Computed values

Within HSE06 + spin-orbit coupling, GaAs/In0.3125Al0.25Ga0.4375As0.3125P0.6875 on GaAs(001) is found to have an E<sub>c</sub>(In<sub>0.3125</sub>Al<sub>0.25</sub>Ga<sub>0.4375</sub>As<sub>0.3125</sub>P<sub>0.6875</sub>) - E<sub>c</sub>(GaAs) of 0.292 eV, an E<sub>v</sub>(GaAs) - E<sub>v</sub>(In<sub>0.3125</sub>Al<sub>0.25</sub>Ga<sub>0.4375</sub>As<sub>0.3125</sub>P<sub>0.6875</sub>) of 0.397 eV, a calculated E<sub>g</sub>(GaAs) of 1.30 eV and a calculated E<sub>g</sub>(In<sub>0.3125</sub>Al<sub>0.25</sub>Ga<sub>0.4375</sub>As<sub>0.3125</sub>P<sub>0.6875</sub>) of 1.99 eV. Within HSE06 + spin-orbit coupling, the junction between ZnSe and Al<sub>0.25</sub>Ga<sub>0.75</sub>As, (110) orientation, at the in-plane lattice constant of Ge (remark: this method failed a lab check: barrier for electrons) is found to have an E<sub>c</sub>(Al<sub>0.25</sub>Ga<sub>0.75</sub>As) - E<sub>c</sub>(ZnSe) of 0.128 eV. Within HSE06 + spin-orbit coupling, the junction between Al<sub>0.875</sub>Ga<sub>0.125</sub>As and In<sub>0.0625</sub>Al<sub>0.9375</sub>As, (001) orientation, at the in-plane lattice constant of GaP<sub>0.625</sub>Sb<sub>0.375</sub> is found to have an E<sub>c</sub>(In<sub>0.0625</sub>Al<sub>0.9375</sub>As) - E<sub>c</sub>(Al<sub>0.875</sub>Ga<sub>0.125</sub>As) of -0.0148 eV, an E<sub>v</sub>(Al<sub>0.875</sub>Ga<sub>0.125</sub>As) - E<sub>v</sub>(In<sub>0.0625</sub>Al<sub>0.9375</sub>As) of 0.0402 eV, a calculated E<sub>g</sub>(Al<sub>0.875</sub>Ga<sub>0.125</sub>As) of 1.95 eV and a calculated E<sub>g</sub>(In<sub>0.0625</sub>Al<sub>0.9375</sub>As) of 1.97 eV. the junction between SrHfO<sub>3</sub> and KTaO<sub>3</sub>, (001) orientation, at the in-plane lattice constant of KTaO<sub>3</sub> was studied in a dielectric-dependent hybrid + spin-orbit coupling (remark: this method failed a lab check: barrier for electrons), where its E<sub>c</sub>(KTaO<sub>3</sub>) - E<sub>c</sub>(SrHfO<sub>3</sub>) equals -2.37 eV.